First-principles data

formula, system, method, remark, vertical distance above the highest heavy atom of the adsorbate-free surface [Å]
clean NiAl(110), "F atom (in F5W; bonded to W, and to Al of the surface; F-W 2.12 Å, F-surface Al 1.83 Å) of reacted WF6 (split into F5W (on Al and Ni) and F (on Al)), θ = 1.08 nm⁻²", r2SCAN+rVV10, other products may be lower, 2.1
amorphous Si3N4 surface with 4.3 NH2 and 4.3 NH groups per nm², "F atom (bonded to Si; F-Si 1.60 Å; one of 3 alike) of intact adsorbed SiF4, θ = 0.86 nm⁻²", r2SCAN+rVV10, "one small patch, and a learned potential made the glass; the surface is metastable, as it has a lower form; at best metastable, as a reacted form is lower", -1.0